Calculated properties

manganese iron indium nitride Mn2FeInN (P4/mmm) / r²SCAN / total magnetic moment per atom: 0.00 Bohr magnetons per atom
actinium nickel manganese oxide Ac2NiMnO6 (C2/m) / r²SCAN+U / total magnetic moment per atom: 0.50 Bohr magnetons per atom
lanthanum iron ruthenium silicide La2FeRuSi2 (P-4m2) / r²SCAN / total magnetic moment per atom: 0.00 Bohr magnetons per atom
Cu3ZnFe4O12 (Im-3) / r²SCAN+U / total magnetic moment per atom: 0.45 Bohr magnetons per atom
Ba-Au compound Ba5Au (Cm) / r²SCAN / total magnetic moment per atom: 0.14 Bohr magnetons per atom
Bi2OsO6 (P-1) / r²SCAN / total magnetic moment per atom: 0.00 Bohr magnetons per atom
CoGeO6Tl2 (R3) / r²SCAN+U / total magnetic moment per atom: 0.00 Bohr magnetons per atom
Br4Cl4Ga2Mn (C2/m) / r²SCAN+U+rVV10 / total magnetic moment per atom: 0.00 Bohr magnetons per atom
Sc-Mo-Cr compound ScMoCr4 (F-43m) / r²SCAN / total magnetic moment per atom: 0.00 Bohr magnetons per atom
Sc-Co-Ru compound Sc3CoRu2 (P4/mmm) / r²SCAN / total magnetic moment per atom: 0.00 Bohr magnetons per atom
francium silver fluoride Fr3AgF6 (C2/m) / r²SCAN / total magnetic moment per atom: 0.00 Bohr magnetons per atom
cobalt germanide Co3Ge2 (Cmcm) / r²SCAN / total magnetic moment per atom: 0.27 Bohr magnetons per atom